First-principles data

Formula & Symmetry & System & Theory & Remark & Result \\
\hline
Ti$_{3}$Sn & #139 & (100)-oriented surface, d$_{slab}$ = 8.0 Å & PET-OMAD-S (machine-learned potential) & - & surface energy σ 1.69 J m-2 \\
Sn$_{4}$AsSeS$_{2}$ & #10 & neutral S vacancy (site 1 of 2), 32-atom supercell & r²SCAN & - & average outward displacement of the defect's nearest neighbors -0.064 Å; displacement d$_{max}$ of the most displaced host atom 0.340 Å \\
Sc$_{2}$MoGa$_{5}$ & #107 & (100)-oriented surface, d$_{slab}$ = 15.3 Å & HSE03 & doubtful: it includes the strain energy of another functional's geometry & surface energy σ 1.31 J m-2 \\
Ti2TaNbO8 & Cm & N substituting for O (site 1 of 8), 1 in 32 & HSE06 & doubtful: the run may have ended in a false, metastable or unconverged electronic or spin state & density of states within about 0.4 eV of the Fermi energy 0.153 states/eV per atom \\
CoPtCu & #107 & (100)-oriented surface, d$_{slab}$ = 5.3 Å & LDA & - & workfunction 5.28 eV \\
HfSnSe$_{2}$Te$_{2}$ & #12 & - & PBEsol & - & calculated bandgap energy 0.00 eV \\
Ru$_{4}$RhNi & #156 & - & r²SCAN & - & calculated bandgap energy 0.00 eV \\
La$_{3}$Y$_{2}$LuO$_{9}$ & #156 & neutral Lu-on-Y antisite defect (site 1 of 2), 30-atom supercell & r²SCAN & - & average outward displacement of the defect's nearest neighbors -0.026 Å; displacement d$_{max}$ of the most displaced host atom 0.028 Å \\
ordered In$_{0.5}$Ga$_{0.5}$N & #38 & neutral Ga vacancy (site 1 of 2), vs. pure elements, 32 atoms/cell & LDA & doubtful: it includes the strain energy of another functional's geometry & formation energy 7.48 eV \\
Hf2ZrTiO8 & Pm & - & HSEsol & - & calculated maximum bandgap in the neighbourhood of the Fermi energy 3.802 eV; calculated E$_{LUMO}$ − E$_{HOMO}$ 3.802 eV \\
Mo2SSe2Te & C2/m & sheet, 1 layer & HSEsol & - & calculated minimum vertical band gap 2.002 eV \\
calcium metaniobate (CaNb$_{2}$O$_{6}$) & #12 & (010)-oriented surface, d$_{slab}$ = 5.7 Å & HSE12s & - & calculated bandgap energy 5.24 eV \\
Mg$_{4}$Sc$_{5}$Rh & #123 & - & r²SCAN & doubtful & density of states within about 0.2 eV of the Fermi energy 0.799 states/eV per atom \\
Heusler TiCu$_{2}$Al & - & Ca atom occupying a Ti lattice site, substitution level 1/8 & HSE06 & - & energy of substitution 0.63 eV \\
PdWP$_{2}$ & #194 & - & PET-OMat-S (machine-learned potential) & - & G$_{H}$ 62.06 GPa; E$_{VRH}$ 165.6 GPa; stiffness matrix element C11 222.4 GPa; stiffness matrix element C12 118.3 GPa; stiffness matrix element C13 138.8 GPa; stiffness matrix element C33 277.6 GPa \\
ZrNbAlC & #164 & (11-20)-oriented surface, d$_{slab}$ = 8.0 Å & r²SCAN & - & density of states within about 0.2 eV of the Fermi energy 0.604 states/eV per atom \\
HfTiSi$_{2}$O$_{8}$ & #8 & neutral O vacancy (site 3 of 8), 36-atom supercell & r²SCAN0 & doubtful & calculated maximum bandgap in the neighbourhood of the Fermi energy 2.520 eV \\
Ga$_{3}$Al$_{4}$As$_{7}$ & #146 & neutral As vacancy (site 2 of 3), 28-atom supercell & HSE06 & - & calculated maximum bandgap in the neighbourhood of the Fermi energy 1.280 eV; calculated E$_{LUMO}$ − E$_{HOMO}$ 0.000 eV \\
PbCd3Se4 & Pm & As substituting for Se (site 1 of 4), 25% As & r²SCAN & - & lattice parameter a 7.313 Å; b lattice parameter 4.333 Å; c-axis lattice parameter 7.681 Å; average distance from the dopant site to its 4 nearest neighbors 2.688 Å; change in average atomic volume -0.466 % \\
La$_{2}$YB$_{6}$ & #166 & - & PET-OMat-S (machine-learned potential) & - & formation energy per atom -0.29 eV/atom \\
NaAg2Cl3 & I4/mmm & (100) surface, 5.8 Å film & PBEsol & - & surface energy σ 0.37 J m-2 \\
ordered Sn$_{0.1}$Ge$_{0.9}$ & #8 & In atom occupying a Ge lattice site (site 4 of 5), substitution level 1/27 & LDA & - & density of states within about 0.4 eV of the Fermi energy 0.140 states/eV per atom \\
Al$_{3}$N$_{2}$P & #8 & - & DD-PBE0 & - & calculated maximum bandgap in the neighbourhood of the Fermi energy 1.147 eV; calculated E$_{LUMO}$ − E$_{HOMO}$ 1.147 eV \\
SrCuSb & #194 & Lu atom occupying a Sr lattice site, with 25% lutetium & BEEF-vdW & - & density of states within about 0.4 eV of the Fermi energy 0.309 states/eV per atom \\
Zr8N3O2 & C2/m & - & MACE-MPA-0 (machine-learned potential) & - & mean atomic volume 15.1 Å³/atom \\
Hf$_{2}$Mo$_{3}$Ge$_{4}$ & #14 & (010)-oriented surface, d$_{slab}$ = 10.2 Å & r²SCAN+D3(BJ) & - & workfunction 3.85 eV \\
Ni$_{5}$Au & #65 & - & r²SCAN & doubtful & mean atomic volume 11.8 Å³/atom \\
CaAl2O4 & P21/m & - & HSE06 & - & calculated maximum bandgap in the neighbourhood of the Fermi energy 6.920 eV; calculated E$_{LUMO}$ − E$_{HOMO}$ 6.920 eV \\
MgHgZn2Te4 & I-4 & Ga substituting for Hg, 1 in 4 & PBEsol & doubtful & net spin magnetization integrated over the cell 0.416 Bohr magnetons; largest local magnetic moment (spin contribution) 0.089 Bohr magnetons \\
SrCuBi & #129 & Ba atom occupying a Sr lattice site, with 25% barium & LDA (VWN) & - & density of states within about 0.4 eV of the Fermi energy 0.152 states/eV per atom \\
Ti$_{8}$AlS$_{9}$ & #160 & near configuration & HSE06 & - & density of states within about 0.4 eV of the Fermi energy 0.224 states/eV per atom \\
Ag$_{5}$Al$_{4}$ & #139 & (100)-oriented surface, d$_{slab}$ = 8.7 Å & PBEsol & - & workfunction 4.32 eV \\